DFT results

| Crystal | Space group | Case | Method | Remark | Result |
|---|---|---|---|---|---|
| Fe8Mo3Sc | P3m1 | - | r2SCAN | doubtful | cell length a 4.844 Å; c lattice constant 7.886 Å |
| C15 Cr2Nb | - | point defect Pt(Nb), 1 in 8 | HSE06 | - | N(E) within ~0.4 eV of EF 0.571 states/eV per atom |
| InTlAg2S4 | I-4 | - | M06-SX | - | calculated E_gap 1.17 eV |
| ZrNiCu4 | F-43m | neutral Zr vacancy, 24-atom cell | PBEsol | - | N(E) within ~0.4 eV of EF 0.548 states/eV per atom |
| HfNb2VO8 | Cmmm | N substituting for O (next to 1 Hf and 2 Nb), 1 in 16 | PBEsol | - | N(E) within ~0.4 eV of EF 0.370 states/eV per atom; spin polarization near the Fermi level 74.04 %; cell spin magnetic moment 4.782 Bohr magnetons; largest local magnetic moment (spin contribution) 1.507 Bohr magnetons |
| Ba3NaSbO6 | R-3c | neutral point defect V(Na), 44-atom cell, from the pure elements | AM05 | doubtful: it includes the strain energy of another functional's geometry | formation energy 3.59 eV |
| Ta2Se3S3 | Pm | - | OFR2 | - | calculated E_gap 0.00 eV |
| Rh3BaGe2 | Imma | - | r2SCAN | - | N(E) within ~0.4 eV of EF 0.388 states/eV per atom |
| ZnCdGeO4 | I2_12_12_1 | point defect Si(Ge), 1 in 4 | PET-MAD-S 1.6 (machine-learned potential) | - | substitution energy -3.53 eV |
| Ir3Sn4 | R-3m | (10-11) surface, 10.7 Å film | r2SCAN | - | calculated E_gap 0.00 eV |
| AgSr8 (001) | I4/mmm | 4.4 Å film | PBEsol | - | vacuum work function 2.67 eV |
| ZnCa | R-3m | point defect Al(Zn), 1 in 14 | r²SCAN+rVV10 | doubtful: it includes the strain energy of another functional's geometry | substitution energy -0.02 eV |